First-principles data

crystal & symmetry & case & method & remark & result \\
\hline
orthorhombic Al2Ni10S3Se & Amm2 & - & r2SCAN+rVV10 & - & formation enthalpy -0.50 eV atom⁻¹ \\
TlSe-type GaInTe2 & I4/mcm & substitutional P impurity at the In site (PIn), 1/8 substitution & DFT (r2SCAN) & doubtful: the cell's symmetry or starting geometry may have kept it from a lower structure & avg. dopant–NN distance (10 neighbors) 3.417 Å; ΔV/V (per-atom volumes) -1.881 % \\